Within DFT-PBEsol, a substitutional Au impurity at the Ni site in rutile-type nickel fluoride (substituted fraction x = 1/8) (remark: not the ground state) is found to have a lattice constant a of 4.656 Å, a c-axis length of 3.162 Å, an average distance from the dopant site to its 6 nearest neighbors of 2.207 Å and an atomic volume change ΔΩ/Ω_0 of 4.551 %. Within DFT-PBE, a (11-20)-oriented surface of C₂HfSi (space group P3m1) (film thickness 6.6 Å) is found to have an electron affinity χ of 2.83 eV.